Calculated properties

According to DFT-r2SCAN, Sn5Fe6ScGe (space group No. 187) has a magnetic moment of 0.0 μB per atom.
At the r2SCANh level, FeMnMgH6 (space group No. 216) shows a magnetic moment of 0.0 μB per atom.
According to DFT-r2SCAN, Hf4Lu4K3CsO16 (space group No. 12) has a magnetic moment of 0.0 μB per atom.
According to DFT-r2SCAN, tausonite (strontium titanate) has a magnetic moment of 0.0 μB per atom.
According to DFT-r2SCAN, Ir3HfLa4O14 (space group No. 166) has a magnetic moment of 0.0 μB per atom.
At the DFT-r2SCAN level, Cu2SrLi2N2 (space group No. 127) shows a magnetic moment of 0.0 μB per atom.
At the r2SCAN+U level, manganese(II) arsenate (space group No. 14) shows a magnetic moment of 0.0 μB per atom.
At the DFT-r2SCAN level, BeZnSi2As4 (space group I-42m) shows a magnetic moment of 0.0 μB per atom.
According to r2SCAN+rVV10, SiPSe (space group No. 52) has a magnetic moment of 0.0 μB per atom.
At the r2SCAN+U level, Cr3Tl2O12 (space group No. 148) shows a magnetic moment of 0.0 μB per atom.
At the DFT-r2SCAN level, rock-salt CdS (space group Fm-3m) shows a magnetic moment of 0.0 μB per atom.
According to DFT-r2SCAN, Zn5Cu7Ni14RbTe2 (space group No. 99) (remark: the magnetic order is undecided) has a magnetic moment of 0.2 μB per atom.
At the DFT-HSE06 level, MgNiTi3SnO10 (space group P2/m) shows a magnetic moment of 0.0 μB per atom.
According to r2SCAN+rVV10, AgNdTe2 (space group No. 113) (remark: 4f moments left out) has a magnetic moment of 0.0 μB per atom.
According to DFT-r2SCAN, SnAgBaKTe4 (space group No. 23) has a magnetic moment of 0.0 μB per atom.
At the DFT-r2SCAN level, Ge3Nb3O14 (space group No. 2) shows a magnetic moment of 0.0 μB per atom.
According to r2SCAN+rVV10, SrZn3O4 (space group Cmc21) has a magnetic moment of 0.0 μB per atom.
At the DFT-r2SCAN level, BaHf6N8 (space group P-31m) shows a magnetic moment of 0.0 μB per atom.
At the DFT-r2SCAN level, Li7Nb9O18 (space group Cm) shows a magnetic moment of 0.0 μB per atom.
According to r2SCAN+rVV10, ThLaCsGeS2 (space group No. 156) has a magnetic moment of 0.0 μB per atom.
At the DFT-HSE06 level, Mn8Ca3SrO16 (space group No. 6) shows a magnetic moment of 0.0 μB per atom.
At the DFT-r2SCAN level, Al2CuCo (space group No. 67) shows a magnetic moment of 0.0 μB per atom.
According to DFT-r2SCAN, GaMnDy (space group No. 189) (remark: 4f moments left out; the magnetic order is undecided) has a magnetic moment of 0.5 μB per atom.
According to DFT-r2SCAN, AlMgYGeO6 (space group No. 73) has a magnetic moment of 0.0 μB per atom.